When Tl₂MnF₆ (thallium manganese fluoride) (P3̄m1, trigonal) is calculated with r2SCAN, the electron effective mass is 3.62 m_e.
We ran TASK on HfZrSi₄C₆ (Cm, monoclinic) and found that its electron effective mass is 0.33 m_e.
When C₈H₂₀AuF₆N₄P (C2/m, monoclinic) (at 2 GPa) is calculated with HSE06+D3 (remark: doubtful), the electron effective mass is 1.62 m_e.
When C6Cl6 (P21/c) is calculated with r2SCAN+D3(BJ), the electron effective mass is 0.80 m_e.